With PET-OMAD-S (machine-learned potential), we obtain for the (100) surface of TaAs2 (C2/m) (8.1 Å film) a surface energy of 1.56 J m⁻².